{"compound": "niobium molybdenum nitride (NbMoN₂)", "space_group": "P3̄m1, trigonal", "system": "uniaxial [0001] strain of -3%", "method": "PET-OMAD-S (machine-learned potential)", "strain energy Es [meV/atom]": 17.90, "uniaxial tensile stress (negative in compression) [GPa]": -18.51}
{"compound": "Cd₄SiS₆", "space_group": "Cc, monoclinic", "system": "shear strain of +5.4% between the [010] and [100] directions", "method": "SevenNet-0 (machine-learned potential)", "strain energy Es [meV/atom]": 3.157, "tangential stress [GPa]": 0.768}
{"compound": "cubic CsO4Cl", "space_group": "F-43m", "system": "+2.4% biaxial strain in the (111) plane", "method": "DFT-PBE", "strain energy Es [meV/atom]": 0.591, "average in-plane normal stress (+ tensile, − compressive) [GPa]": 0.325}
{"compound": "SiGe", "space_group": "P6̄m2, hexagonal", "system": "biaxially strained by +1.6% in the (0001) plane, cell otherwise fixed", "method": "Tersoff (force field)", "strain energy Es [meV/atom]": 7.166, "average in-plane normal stress (+ tensile, − compressive) [GPa]": 3.257}
{"compound": "TiHfS₂Se₂", "system": "freestanding sheet, uniaxial Δa/a0 = +2.4%, with a the shortest lattice vector", "method": "PET-OMat-S (machine-learned potential)", "strain energy Es [meV/atom]": 4.164, "uniaxial stress as force per unit width (positive for tension) [N/m]": 1.480}
{"compound": "Ga₄TeSe₃", "space_group": "P3m1, trigonal", "system": "uniaxial [11̄00] strain of -1.5%", "method": "PBE+D3(BJ)", "strain energy Es [meV/atom]": 1.634, "uniaxial tensile stress (negative in compression) [GPa]": -1.235}
{"compound": "In₆P₂As₃Sb", "space_group": "P3m1, trigonal", "system": "biaxially strained by +3% in the (0001) plane, cell otherwise fixed", "method": "PET-OMAD-S (machine-learned potential)", "strain energy Es [meV/atom]": 16.91, "average in-plane normal stress (+ tensile, − compressive) [GPa]": 3.729}
{"compound": "Mn₃Co₂Ni intermetallic", "space_group": "P4/mmm, tetragonal", "system": "ε_biax = +1.6% in the (001) plane", "method": "PET-OMat-S (machine-learned potential)", "strain energy Es [meV/atom]": 4.363, "average in-plane normal stress (+ tensile, − compressive) [GPa]": 3.706}
{"compound": "indium gallium nitride (InGaN₂)", "space_group": "P3m1, trigonal", "system": "uniaxial [0001] strain of +2.4%, laterally clamped", "method": "GFN1-xTB (tight binding)", "strain energy Es [meV/atom]": 4.308, "uniaxial tensile stress (negative in compression) [GPa]": 3.785}
{"compound": "FeS", "system": "sheet, -0.75% uniaxial strain in its plane, at right angles to a shortest lattice vector", "method": "SevenNet-l3i5 (machine-learned potential)", "strain energy Es [meV/atom]": 0.386, "uniaxial stress as force per unit width (positive for tension) [N/m]": -0.514}
{"compound": "8H-SiC", "system": "uniaxial [112̄0] strain of +1.5%", "method": "GFN1-xTB (tight binding)", "strain energy Es [meV/atom]": 2.740, "uniaxial tensile stress (negative in compression) [GPa]": 5.165}
{"compound": "NbOCl₃", "space_group": "P4̄2₁m, tetragonal", "system": "uniaxial [100] strain of +3.6%, laterally clamped", "method": "PET-OMat-S+D3(BJ) (machine-learned potential)", "strain energy Es [meV/atom]": 1.400, "uniaxial tensile stress (negative in compression) [GPa]": 0.469}
{"compound": "gallium aluminum nitride (GaAlN₂)", "space_group": "P3m1, trigonal", "system": "ε_biax = -1% in the (0001) plane", "method": "PET-OMAD-S+D3(BJ) (machine-learned potential)", "strain energy Es [meV/atom]": 2.974, "average in-plane normal stress (+ tensile, − compressive) [GPa]": -4.513}
{"compound": "alpha-cristobalite SiO₂", "space_group": "P4₁2₁2, tetragonal", "system": "ε_biax = +2.4% in the (001) plane", "method": "DFT-PBE", "strain energy Es [meV/atom]": 2.253, "average in-plane normal stress (+ tensile, − compressive) [GPa]": 1.293}
{"compound": "GaIn₃PAs₃", "space_group": "R3m, rhombohedral", "system": "uniaxial [112̄0] strain of +3%", "method": "GFN1-xTB (tight binding)", "strain energy Es [meV/atom]": 3.396, "uniaxial tensile stress (negative in compression) [GPa]": 1.411}
{"compound": "NiSb2Te4", "system": "sheet, +1% biaxial strain in its plane", "method": "PET-OMat-S (machine-learned potential)", "strain energy Es [meV/atom]": 1.357, "avg. in-plane σ2D (tension > 0) [N/m]": 1.003}
{"compound": "GaAl3O6", "space_group": "R3", "system": "+4.5% shear strain between [1-100] and [11-20]", "method": "hybrid DFT (HSE06)", "remark": "doubtful: it includes the strain energy of another functional's geometry", "strain energy Es [meV/atom]": 7.879}
{"compound": "ReHfS₂Te₂", "space_group": "Imm2, orthorhombic", "system": "ε_biax = +1% in the (001) plane", "method": "PET-MAD-S 1.6 (machine-learned potential)", "strain energy Es [meV/atom]": 1.232, "average in-plane normal stress (+ tensile, − compressive) [GPa]": 0.797}
{"compound": "GaIn₃P₃As", "space_group": "R3m, rhombohedral", "system": "ε_biax = -1% in the (0001) plane", "method": "DFT-PBEsol", "strain energy Es [meV/atom]": 2.225, "average in-plane normal stress (+ tensile, − compressive) [GPa]": -1.410}
{"compound": "aluminum gallium phosphide (Al₃GaP₄)", "space_group": "P4̄3m, cubic", "system": "uniaxial [001] strain of +1.5%", "method": "DFT-PBEsol", "strain energy Es [meV/atom]": 1.259, "uniaxial tensile stress (negative in compression) [GPa]": 1.336}
{"compound": "tungsten molybdenum nitride (W₂MoN₃)", "space_group": "P3m1, trigonal", "system": "ε_biax = -2% in the (0001) plane", "method": "DFT-PBE", "remark": "doubtful", "strain energy Es [meV/atom]": 13.40}
{"compound": "Al₃NPAs", "space_group": "P3m1, trigonal", "system": "ε_biax = +2% in the (0001) plane", "method": "DFT (LDA)", "strain energy Es [meV/atom]": 8.113, "average in-plane normal stress (+ tensile, − compressive) [GPa]": 3.685}
{"compound": "potassium gold sulfide (KAu₃S₂)", "space_group": "C2/m, monoclinic", "system": "biaxially strained by -2.25% in the (001) plane, cell otherwise fixed", "method": "PET-MAD-S 1.6+D3(BJ) (machine-learned potential)", "remark": "doubtful: it relaxed to a cell whose proportions differ from the given one's by over 8%", "strain energy Es [meV/atom]": 7.159, "average in-plane normal stress (+ tensile, − compressive) [GPa]": -2.226}
{"compound": "vanadium chromium oxide (V₃CrO₈)", "space_group": "Cmmm, orthorhombic", "system": "ε_biax = +1.5% in the (001) plane", "method": "revPBE", "remark": "doubtful: it includes the strain energy of another functional's geometry", "strain energy Es [meV/atom]": -5.091}